Computed values

1. TiZn₂O₄ (Fd-3m), Li dopant on a Zn site, 1/8 substitution: DFT-r2SCAN (remark: doubtful: the moment doesn't fit the electron count, so bands are partly filled on this k-mesh) total magnetic moment per cell 0.774 Bohr magnetons, maximum local spin moment 0.055 Bohr magnetons
2. MnHfF6 (Fm-3m), neutral Mn-on-Hf antisite, 32-atom cell: DFT-PBEsol total magnetic moment per cell 23 Bohr magnetons, maximum local spin moment 4.374 Bohr magnetons
3. NbK₃Se₂Te₂ (Fmm2), As dopant on a Te site, 1/8 substitution: DFT-PBEsol total magnetic moment per cell 1 Bohr magnetons, maximum local spin moment 0.307 Bohr magnetons
4. BiLi₃O₄ (P2/c), F dopant on an O site (6-fold site), doped with 12.5% fluorine: DFT-r2SCAN total magnetic moment per cell 0.985 Bohr magnetons, maximum local spin moment 0.235 Bohr magnetons
5. Al₆BP₇ (R3m), neutral P monovacancy (site 4 of 7), supercell of 56 atoms: DFT-PBEsol (remark: doubtful: the moment doesn't fit the electron count, so bands are partly filled on this k-mesh) total magnetic moment per cell 0.778 Bohr magnetons, maximum local spin moment 0.062 Bohr magnetons
6. Cu₃SrO₄ (Cmmm), neutral Sr monovacancy, supercell of 32 atoms: BEEF-vdW (remark: doubtful: the moment doesn't fit the electron count, so bands are partly filled on this k-mesh) total magnetic moment per cell 1.738 Bohr magnetons, maximum local spin moment 0.312 Bohr magnetons
7. chalcopyrite InCuS₂ (I-42d), Ti dopant on a Cu site, doped with 10% titanium: DFT-r2SCAN (remark: doubtful: the moment doesn't fit the electron count, so bands are partly filled on this k-mesh) total magnetic moment per cell 2.037 Bohr magnetons, maximum local spin moment 1.414 Bohr magnetons
8. IrTaO₄ (C2/m), neutral Ir-on-Ta antisite, supercell of 48 atoms: PBEsol+SOC (remark: doubtful: the moment doesn't fit the electron count, so bands are partly filled on this k-mesh) total magnetic moment per cell 0.600 Bohr magnetons, maximum local spin moment 0.172 Bohr magnetons, maximum absolute site-resolved orbital moment m_orb 0.066 Bohr magnetons
9. Sc7AlN8 (Pmmm), neutral Sc vacancy (site 1 of 4), 32-atom cell: DFT-r2SCAN (remark: doubtful: the moment doesn't fit the electron count, so bands are partly filled on this k-mesh) total magnetic moment per cell 1.759 Bohr magnetons, maximum local spin moment 0.335 Bohr magnetons
10. Zn₅Cd₂S₆Se (R3m), neutral Zn monovacancy (site 2 of 5), supercell of 42 atoms: DFT-r2SCAN (remark: doubtful: the moment doesn't fit the electron count, so bands are partly filled on this k-mesh) total magnetic moment per cell 1.237 Bohr magnetons, maximum local spin moment 0.245 Bohr magnetons
11. wurtzite MgSe (P6₃mc), P dopant on a Se site, 1/24 substitution: MGGAC total magnetic moment per cell 0.994 Bohr magnetons, maximum local spin moment 0.314 Bohr magnetons
12. NbKO₃ (Pm), Hf dopant on a K site, 1/6 substitution: r2SCAN+D3(BJ)-ATM (remark: doubtful: the moment doesn't fit the electron count, so bands are partly filled on this k-mesh) total magnetic moment per cell 0.672 Bohr magnetons, maximum local spin moment 0.071 Bohr magnetons
13. InCrGaF6 (C2), neutral Ga interstitial, 27-atom cell: r2SCAN+rVV10 total magnetic moment per cell 11 Bohr magnetons, maximum local spin moment 3.260 Bohr magnetons
14. MgCa₃O₄ (Pmmm), F dopant on an O site (site 2 of 3), 1/16 substitution: DFT-HSE06 (remark: doubtful) total magnetic moment per cell 0.000 Bohr magnetons, maximum local spin moment 0.000 Bohr magnetons
15. Li₅NBr₂ (Immm), Te dopant on a Br site, 1/8 substitution: DFT (LDA) total magnetic moment per cell 1.004 Bohr magnetons, maximum local spin moment 0.169 Bohr magnetons
16. FeK₂C₄O₄ (Fddd), Re dopant on a Fe site, 1/4 substitution: DFT-r2SCAN total magnetic moment per cell 1 Bohr magnetons, maximum local spin moment 0.042 Bohr magnetons